First-principles data

[r²SCAN] an As vacancy near the interface of pseudomorphic Al0.25Ga0.75As on GaAs(001), 7.8 Å into the Al0.25Ga0.75As from interface 2, at a site bonded to 1 Al + 3 Ga, Fermi level at the VBM of GaAs, against grey As (remark: one site in one model; not checked against measurements): ΔEf, charge state +3 = 4.13 eV, ΔEf, charge state +2 = 3.90 eV, ΔEf, charge state +1 = 3.43 eV, ΔEf, charge state 0 = 3.83 eV, ΔEf, charge state -1 = 4.24 eV
[rev-vdW-DF2] cyclo[C(CH)CHCHCHCH]* on Ir(100) (remark: this method missed its lab check): reaction energy of formation from gaseous CH4 and gaseous H2 = 4.24 eV
[r²SCAN+rVV10//rev-vdW-DF2] Ru(CH3C(O)CHC(CH2)O)(acac)2 adsorbed on Al/Ru-terminated RuAl(110), acac: acetylacetonate (remark: the same calculation in rev-vdW-DF2 missed its lab check; the slab's lower magnetic state isn't used): formation energy taking Ru(s), CH4(g), H2O(g) and H2(g) as the reference states = 14.66 eV
[HISS] V_As near the Al2O3/In0.5Ga0.5As(110) interface, 7.1 Å into the In0.5Ga0.5As from interface 1, the upper (110) face of In0.5Ga0.5As against Al2O3, at a site bonded to 2 Ga + 2 In, Fermi level at the VBM of In0.5Ga0.5As, against grey As (remark: one site in one model; includes a wider rearrangement of the stack; not checked against measurements): ΔEf, charge state -2 = 5.45 eV, ΔEf, charge state -3 = 6.64 eV
[r²SCAN+rVV10//rev-vdW-DF2] Hf(MeCp)2(NH) adsorbed on Hf/N-terminated HfN(100) (remark: the same calculation in rev-vdW-DF2 missed its lab check; an adsorbate's ring lies on the surface, and has nearly left its metal): formation energy taking Hf(s), CH4(g), NH3(g) and H2(g) as the reference states = 9.03 eV
[HISS] near-interfacial interstitial C in a stack of nitrided SiO2 on the polar faces of 4H-SiC, 0.6 Å into the amorphous SiO2 from interface 2, the C face, (000-1), of 4H-SiC against nitrided SiO2, bonded to 1 C + 1 O at charge +2, bonded to 1 C + 1 O + 1 Si at charge -2, Fermi level at the VBM of 4H-SiC, against graphite (remark: one site in one model; not checked against measurements): ΔEf, charge state +2 = 1.27 eV
[HSE06 (relaxed in HSE06)] single H at an O vacancy in amorphous In-Ga-Sn-Zn-O with atomic ratio In:Ga:Sn:Zn = 2:1:1:2, site mean, EF set to the CBM, μ values = ½E(O2) and ½E(H2) (remark: a learned potential made the glass; not checked against measurements; some of its traps are shallow in r2SCAN, and may ionise in a larger cell; at some sites another trap is over 1 eV lower): ΔEf (charge -1) = 4.52 eV
[optB88-vdW//rev-vdW-DF2] SiHI2 adsorbed on Ni-terminated δ-Ni2Si(100) (axes b < a < c) precovered with 15.3 Si per nm², 1.05 nm² cell (remark: the same calculation in rev-vdW-DF2 missed its lab check on clean surfaces): ΔEf (vs. HI(g), SiH4(g), H2(g)) = -2.58 eV
[optB88-vdW//rev-vdW-DF2] CH2CHCHCH2-precovered Ru(0001) (2.0 CH2CHCHCH2 per nm²) with adsorbed HCO, slab cell with a surface area of 1.02 nm² (remark: the same calculation in rev-vdW-DF2 missed its lab check on clean surfaces; an adsorbed state may be short-lived): ΔEf (vs. CH4(g), H2O(g), H2(g)) = 0.97 eV
[r²SCAN+rVV10//rev-vdW-DF2] adsorbed AlClI3 on Al-terminated Ni2Al3(10-11) (remark: the same calculation in rev-vdW-DF2 missed its lab check; an adsorbate has partly split; some starts fell apart, so it may be short-lived): formation energy taking Al(s), HCl(g), HI(g) and H2(g) as the reference states = -7.40 eV
[HSE06] As-vacancy defect close to the HfO2-on-GaAs(001) interface (GaAs termination: Ga), 7.6 Å into the GaAs from interface 1, the upper cation-terminated (001) face of GaAs against HfO2, at a site bonded to 4 Ga, Fermi level at the VBM of GaAs, against grey As (remark: one site in one model; not checked against measurements): ΔEf, charge state +3 = 3.33 eV, ΔEf, charge state +2 = 3.32 eV, ΔEf, charge state +1 = 2.87 eV, ΔEf, charge state 0 = 3.55 eV, ΔEf, charge state -1 = 4.08 eV
[r²SCAN+rVV10//rev-vdW-DF2] COOH adsorbed on Mo(110) precovered with 10.7 CO per nm², 1.12 nm² cell (remark: the same calculation in rev-vdW-DF2 missed its lab check on clean surfaces): ΔEf (vs. H2O(g), CH4(g), H2(g)) = 1.32 eV, change in adsorption energy relative to the clean surface (positive = weaker binding) = 0.72 eV
[rev-vdW-DF2] Rh(hfac) adsorbed on Rh(100), hfac: hexafluoroacetylacetonate (remark: this method missed its lab check; a bond is so stretched that an adsorbate may be little more than its pieces): formation energy relative to Rh(s), H2O(g), CH4(g), HF(g) and H2(g) = 8.76 eV
[rev-vdW-DF2] SiH3SiHSiH3/NiSi(111) adsorption system (Ni/Si-terminated, 8.6 CO/nm² preadsorbed), slab cell with a surface area of 1.16 nm² (remark: this method missed its lab check on clean surfaces; the layer rearranges into a higher form than its reference, and a lower one may exist): reaction energy of formation from gaseous SiH4 and gaseous H2 = 0.38 eV, change in adsorption energy relative to the clean surface (positive = weaker binding) = 1.55 eV
[r²SCAN+rVV10//rev-vdW-DF2] atomic H adsorbed on Si-terminated NiSi2(111) precovered with 6.9 I per nm², 1.15 nm² cell (remark: the same calculation in rev-vdW-DF2 missed its lab check on clean surfaces): E_f [reference species: H2(g)] = -0.42 eV, change in adsorption energy relative to the clean surface (positive = weaker binding) = 0.00 eV
[optB88-vdW//rev-vdW-DF2] CH3CCH2 adsorbed on Al/Cu-terminated η2-CuAl(001) (axes b < c < a) (remark: the same calculation in rev-vdW-DF2 missed its lab check): reaction energy of formation from gaseous CH4 and gaseous H2 = 2.35 eV